| formula | method | remark | log10 of the forward rate constant in s⁻¹ (200 °C) | log10 of the forward rate constant in s⁻¹ (300 °C) | log10 of the forward rate constant in s⁻¹ (400 °C) | log10 of the backward rate constant in s⁻¹ (300 °C, per site at unit coverages) |
|---|---|---|---|---|---|---|
| surface dissociation step CCHCHC(ad) → 2 CHC(ad) on ruthenium(10-15) | harmonic transition-state theory on optB88-vdW//rev-vdW-DF2 | the same calculation in rev-vdW-DF2 missed its lab check on barriers | 5.0 | 6.4 | 7.5 | 0.2 |
| Mo(OH)Cl4* → MoOCl4* + H* on Mo(321) | harmonic transition-state theory on r2SCAN+rVV10//rev-vdW-DF2 | the same calculation in rev-vdW-DF2 missed its lab check on barriers | 5.5 | 6.9 | 8.0 | -3.9 |